Simulation summary

Within RPBE//rev-vdW-DF2, the reaction AlH3Cl* → AlH3* + Cl* on Al/Ru-terminated RuAl(110) (remark: the saddle is mainly another motion than the bond's breaking) is found to have an activation energy (E_a) relative to the adsorbed reactant state of 0.17 eV.

the reaction Ti(CH3)Cp2* → TiCp2* + CH3* on N/Ti-terminated TiN(100) was studied in rev-vdW-DF2 (remark: this method missed its lab check; the barrier may be far too high, as the path may not begin at the reactant's lowest pose), where its activation energy (E_a) relative to the adsorbed reactant state equals 1.40 eV.

the dissociation step *W(CH2)(CH3)5 → *W(CH3)5 + *CH2 on the (110) facet of W was studied in r2SCAN+rVV10//rev-vdW-DF2 (remark: the same calculation in rev-vdW-DF2 missed its lab check), where its activation energy (E_a) relative to the adsorbed reactant state equals 0.09 eV.

Within RPBE//rev-vdW-DF2, the surface step CH3NC(CH2)NCH2* → CH3NC(CH2)N* + CH2* on aluminum/copper-terminated η2-CuAl(001), cell axes b < c < a is found to have an activation energy (E_a) relative to the adsorbed reactant state of 1.51 eV.